crystal	symmetry	functional	result
IrScZn2	Pmmn, No. 59	r2SCAN meta-GGA	Zn quadrupolar coupling magnitude 8.86 MHz; highest zero-field quadrupole resonance frequency of the Zn nuclei 2.47 MHz
Ni2RuRh	I-4m2	r2SCAN meta-GGA	unscreened free-carrier plasma energy ħω_p 5.64 eV; lowest bare plasma energy over all polarisations 3.32 eV; lowest-energy plasmon 9.02 eV; plasmonic FOM (−Re ε/Im ε) at 633 nm 0.74; opaque-surface solar absorptance α_sol 23 %; light transmittance τv of a 10 nm layer 9 %
Br2Ca6HN3	P-3m1, No. 164	r2SCAN meta-GGA	bandgap pressure coefficient αP -8.6 meV/GPa; calculated dE_g/d ln V 0.50 eV; calculated volume deformation potential of the minimum direct band gap 0.50 eV; hydrostatic bulk modulus 57.5 GPa
In2Pt9Sb	P4/mmm, No. 123	r2SCAN meta-GGA	ε2 at 3 eV excluding the intraband (Drude) term 19; ε2 at 5 eV excluding the intraband (Drude) term 7.0